DFT results

crystal  space group  case  functional  remark  E_form [eV]
GeSi3O8  P2/m  neutral Si vacancy (site 2 of 2), 48-atom cell, from the pure elements  PW91  doubtful: it includes the strain energy of another functional's geometry  13.49